Calculated properties

With DFT-PBE, we obtain for selenium (Se) (Pm-3m, cubic) a bulk modulus of 67 GPa. In the lab, Se (P3121) shows a bulk modulus of 8.3 GPa (298 K).
Calculations on a sheet of Ga2SeS (+0.5% biaxial strain in its plane) with DFT (LDA) yield a computed smallest direct gap of 2.367 eV.